Calculated properties

## Zr2TiS2Se4 (P3m1, No. 156)
HSEsol results
calculated smallest direct gap: 0.787 eV

## CsCaSbCl6 (P312, No. 149)
r2SCAN results
calculated smallest direct gap: 3.900 eV